DFT results

crystal & system & theory & remark & result \\
\hline
bare Ir(111) & band of the bend of CH bonded to two C, Ir and Ru (mixed with the C-C stretch of CH bonded to two C and Ru; wag of CH2 bonded to C and Ir; the highest in wavenumber of 3 such; one mode per cell) at the reacting site after the step Ru(EtCp)2 → C14H17Ru* + H* (Ru(EtCp)2 dissociates at a C-H bond of an ethyl's CH3), 1.0 nm² cell & rev-vdW-DF2 & not checked against measurements; the product may have lower forms & infrared intensity per cell for polarization perpendicular to the surface 0.9 km/mol \\
Al(111) (clean) & band of the symmetric Al-Mo stretch of Mo bonded to four Al, two Cl and O (mixed with the motion of the slab's own bonds; Mo-Cl stretch of Cl bonded to Mo; one mode per cell) at the reacting site after the step MoO2Cl2 → MoOCl2* + O*, 1.1 nm² surface cell & r²SCAN+rVV10 & not checked against measurements; the product may have lower forms; less sure, as it couples to atoms that were held & infrared intensity per cell for polarization perpendicular to the surface 1.6 km/mol \\
clean Si(111)-2×2 with adatoms & band of the bend of SiH bonded to three Si (2 modes per cell) at the reacting site after the step AsH3(g) → AsH2* + H* (at an adatom and the nearest rest atom (bare Si and bare Si)), 1.5 nm² surface cell & r²SCAN+rVV10 & not checked against measurements; the product may have lower forms & infrared intensity per cell for polarization perpendicular to the surface 0.0 km/mol \\
α-cristobalite SiO2(101) with 4.9 single silanols per nm² & band of the umbrella of SiH3 bonded to O (mixed with the Si-O stretch of O bonded to Hf and Si; one mode per cell) at the reacting site after the step Hf-O-H* + SiH3(NiPr2) → Hf-O-SiH3* + HNiPr2 (earlier: HfCl4 binds at O-H and loses Cl as HCl, then H2O replaces the grafted group's Cl with OH, releasing HCl (three times)), 1.6 nm² cell & DFT (PBEsol) & not checked against measurements; the product may have lower forms & infrared intensity per cell for polarization perpendicular to the surface 260 km/mol \\
Mo(110) (clean) & band of the symmetric C-H stretch of CH3 bonded to C (one mode per cell) at the reacting site after the step ZnEt2 → ZnEt* + Et*, 1.1 nm² surface cell & DFT (PBEsol) & not checked against measurements; the product may have lower forms & infrared intensity per cell for polarization perpendicular to the surface 9.7 km/mol \\
amorphous InGaZnO4 surface with 6.9 OH groups per nm² & band of the bend of OH bonded to Ga and Hf (the lower in wavenumber of 2 such; one mode per cell) at the reacting site after the step O-HfCl3* + H2O → O-HfCl2(OH)* + HCl (earlier: HfCl4 binds at O-H and loses Cl as HCl), 1.2 nm² surface cell & r²SCAN+rVV10 & not checked against measurements; one small patch, and a learned potential made the glass; other bonds also changed, which the equation doesn't show; the product may have lower forms & infrared intensity per cell for polarization perpendicular to the surface 0.5 km/mol \\
β-Si3N4(0001) covered with NH2 (6.0 nm⁻²) and NH (6.0 nm⁻²) & band of the wag of NH2 bonded to Mo (one mode per cell) at the reacting site after the step N-MoCl4* + NH3 → N-MoCl3(NH2)* + HCl (earlier: MoCl5 binds at N-H and loses Cl as HCl; one surface proton had also moved), 1.5 nm² surface cell & DFT (PBEsol) & not checked against measurements; the product may have lower forms; less sure, as it couples to atoms that were held & infrared intensity per cell for polarization perpendicular to the surface 9.6 km/mol \\
hydroxylated (-111)-oriented monoclinic HfO2 surface with 2.3 × 10¹⁴ terminal and 2.3 × 10¹⁴ bridging OH per cm² & band of the O-H stretch of hydrogen-bonded OH bonded to two Hf (one mode per cell) at the reacting site before the step O-H* + InMe3 → O-InMe2* + CH4, 1.3 nm² surface cell & DFT (PBEsol) & not checked against measurements; rough, from few k-points & IIR per cell (in-plane, x + y) 2500 km/mol \\
Ru(0001), with a quarter layer of O in hcp hollows (2×2) & band of the rock of CH3 bonded to Pt (6 modes per cell) at the reacting site after the step Pt(MeCp)Me3 → C9H15Pt* + H* (Pt(MeCp)Me3 dissociates at a C-H bond of the ring's methyl), 1.0 nm² surface cell & DFT (PBEsol) & not checked against measurements; the product may have lower forms & infrared intensity per cell for polarization perpendicular to the surface 11 km/mol \\
hydroxylated α-Al2O3(0001), with 15.3 bridging OH per nm² & band of the rock of CH3 bonded to Si (mixed with the antisymmetric Si-C stretch of CH3 bonded to Si; the 3rd highest in wavenumber of 3 such; 2 modes per cell) at the reacting site before the step O-SiMe3* + AlMe3 → O-AlMe2* + SiMe4 (earlier: SiMe3(NMe2) binds at O-H and loses NMe2 as HNMe2), 1.4 nm² cell & rev-vdW-DF2 & not checked against measurements & infrared intensity per cell for polarization perpendicular to the surface 20 km/mol \\
clean GaN(10-10) & band of the Ga-Cl stretch of Cl bonded to Ga (one mode per cell) at the reacting site after the step MoO2Cl2 → MoO2Cl* + Cl*, 1.0 nm² surface cell & rev-vdW-DF2 & not checked against measurements; the product may have lower forms & infrared intensity per cell for polarization perpendicular to the surface 8.6 km/mol \\
hydroxylated bixbyite-type Y2O3(111) (3.1 bridging OH nm⁻²) & band of the symmetric Si-C stretch of CH3 bonded to Si (one mode per cell) at the reacting site after the step O-H* + SiMe3(NMe2) → O-SiMe3* + HNMe2, 1.9 nm² surface cell & DFT (PBEsol) & not checked against measurements; the product may have lower forms; rough, from few k-points & IIR per cell (in-plane, x + y) 0.5 km/mol \\
Cu(111) (clean) & band of the bend of CH bonded to two C and Cu (mixed with the bend of CH bonded to two C; the 3rd highest in wavenumber of 8 such; 2 modes per cell) at the reacting site after the step RuCp2 → Ru(C5H5)* + C5H5*, 0.9 nm² surface cell & rev-vdW-DF2 & not checked against measurements; the product may have lower forms & infrared intensity per cell for polarization perpendicular to the surface 0.0 km/mol \\
bare Ta(110) & band of the bend of CH bonded to two C and two Ta (mixed with the C-C stretch of CH bonded to two C and two Ta; the 7th highest in wavenumber of 9 such; one mode per cell) at the reacting site after the step RuCp2 → Ru(C5H5)* + C5H5*, 1.2 nm² cell & DFT (PBEsol) & not checked against measurements; the product may have lower forms & infrared intensity per cell for polarization perpendicular to the surface 1.9 km/mol \\